First-principles data

formula; symmetry; functional; remark; result
Sc4Zr; I4/m; SevenNet-l3i5 (machine-learned potential); without LO-TO splitting; highest Γ-point phonon frequency 161 1/cm
AuPd2Sn; P4/mmm; PBEsol; without LO-TO splitting; highest Γ-point phonon frequency 178 1/cm
Ga2Al2As3Sb; Fmm2; PBEsol; -; average volume per atom 24.2 Å3/atom
Hg3ZnSTe3; R3m; HSE06; -; calculated E_g 0.51 eV